Computed values

[r2SCAN+rVV10] melt-quenched amorphous Ge-Te-Sb (32 at.% Te and 25 at.% Sb, balance Ge) (remark: a learned potential made the glass): gravimetric density = 5.669 g/cm3, E-modulus = 35.6 GPa, mean number of nearest neighbours = 3.20, average bond length d_avg = 2.695 Å, energy of formation ΔEf = 0.0973 eV/atom